| Formula | Symmetry | Theory | Static k value |
|---|---|---|---|
| AgTaN2 | I-42d | DFT (r2SCAN) | 13 |